Compound & Symmetry & System & Theory & Result \\
\hline
PdAuTeO$_6$ & C2/c & 197Au Mössbauer spectrum & DFT (r2SCAN) & quadrupole splitting (Au) -1.44 mm/s; field gradient Vzz (Au) -12.9 ×10²¹ V/m²; field gradient's asymmetry (Au) 0.55 \\
CaAgIrF$_6$ & P-31c & 193Ir Mössbauer spectrum & DFT (r2SCAN) & quadrupole splitting (Ir) -0.66 mm/s; field gradient Vzz (Ir) -4.25 ×10²¹ V/m²; field gradient's asymmetry (Ir) 0.00 \\
Ba3MgIr2O9 & P63/mmc & 193Ir Mössbauer spectrum & DFT (r2SCAN) & quadrupole splitting (Ir) 3.12 mm/s; field gradient Vzz (Ir) 20.2 ×10²¹ V/m²; field gradient's asymmetry (Ir) 0.04 \\
Fr$_2$AuOH & P2$_1$/m & 197Au Mössbauer spectrum & r2SCAN+rVV10 & quadrupole splitting (Au) -0.28 mm/s; field gradient Vzz (Au) -2.54 ×10²¹ V/m²; field gradient's asymmetry (Au) 0.51 \\
Ca$_3$Au$_2$ & P4/mbm & 197Au Mössbauer spectrum & DFT (r2SCAN) & quadrupole splitting (Au) -1.04 mm/s; field gradient Vzz (Au) -8.94 ×10²¹ V/m²; field gradient's asymmetry (Au) 0.79 \\
SrAu2Al2 & I4/mmm & 197Au Mössbauer spectrum & DFT (r2SCAN) & quadrupole splitting (Au) 0.10 mm/s; field gradient Vzz (Au) 0.92 ×10²¹ V/m²; field gradient's asymmetry (Au) 0.00 \\
AuRu(PO4)2 & P-1 & 197Au Mössbauer spectrum & DFT (r2SCAN) & quadrupole splitting (Au) -2.21 mm/s; field gradient Vzz (Au) -19.9 ×10²¹ V/m²; field gradient's asymmetry (Au) 0.55 \\
Ba$_2$AgAu & Amm2 & 197Au Mössbauer spectrum & DFT (r2SCAN) & quadrupole splitting (Au) 1.32 mm/s; field gradient Vzz (Au) 12.0 ×10²¹ V/m²; field gradient's asymmetry (Au) 0.44 \\
Y3Au & Cmcm & 197Au Mössbauer spectrum & DFT (r2SCAN) & quadrupole splitting (Au) 3.60 mm/s; field gradient Vzz (Au) 33.6 ×10²¹ V/m²; field gradient's asymmetry (Au) 0.24 \\
VNiIrGa & I-4m2 & 193Ir Mössbauer spectrum & DFT (r2SCAN) & quadrupole splitting (Ir) -0.51 mm/s; field gradient Vzz (Ir) -3.34 ×10²¹ V/m²; field gradient's asymmetry (Ir) 0.00 \\
CuAuIn$_2$S$_4$ & Fmm2 & 197Au Mössbauer spectrum & DFT (r2SCAN) & quadrupole splitting (Au) -4.92 mm/s; field gradient Vzz (Au) -45.2 ×10²¹ V/m²; field gradient's asymmetry (Au) 0.39 \\
Zr$_3$Ir$_2$PtZn$_3$ & P-62m & 193Ir Mössbauer spectrum & DFT (r2SCAN) & quadrupole splitting (Ir) 4.92 mm/s; field gradient Vzz (Ir) 31.9 ×10²¹ V/m²; field gradient's asymmetry (Ir) 0.00 \\
HfIrGa$_2$ & Cmcm & 193Ir Mössbauer spectrum & DFT (r2SCAN) & quadrupole splitting (Ir) 2.83 mm/s; field gradient Vzz (Ir) 17.5 ×10²¹ V/m²; field gradient's asymmetry (Ir) 0.56 \\
Hf$_2$Cr$_3$Ir & P6$_3$/mmc & 193Ir Mössbauer spectrum & DFT (r2SCAN) & quadrupole splitting (Ir) -1.96 mm/s; field gradient Vzz (Ir) -12.5 ×10²¹ V/m²; field gradient's asymmetry (Ir) 0.36 \\
AuSb$_2$O$_6$ & P4$_2$/mnm & 197Au Mössbauer spectrum & DFT (r2SCAN) & quadrupole splitting (Au) 3.26 mm/s; field gradient Vzz (Au) 30.6 ×10²¹ V/m²; field gradient's asymmetry (Au) 0.18 \\
CsAuCl$_2$ & R-3m & 197Au Mössbauer spectrum & r2SCAN+rVV10 & quadrupole splitting (Au) -4.37 mm/s; field gradient Vzz (Au) -41.2 ×10²¹ V/m²; field gradient's asymmetry (Au) 0.00 \\